Calculated properties

When O vacancy in N-Nb2O5 (C2/m) (site 4i at 0.3 0 0.78) is calculated with DFT-HSE06 (remark: further charges may be stable; By its imaginary polar vibration the perfect crystal would distort at 0 K, and these numbers are for the undistorted form), the emission width at 300 K (hole capture at charge +1) is 0.75 eV.
We ran r2SCAN with HSE06 band edges on the F_{O} defect in TiSn7O16 (Immm) (Wyckoff position 8l (0, 0.19, 0.12)) (remark: further charges may be stable) and found that its emission width at 300 K (hole capture at charge 0) is 0.62 eV.